Calculated properties

Crystal & Symmetry & Method & Bulk modulus B$_{0}$ [GPa] \\
\hline
Nb$_{3}$C$_{2}$ & Immm, #71 & r2SCAN & 234 \\
BaMg$_{4}$Ge$_{2}$ & P4$_{2}$/mnm, #136 & PBEsol & 46 \\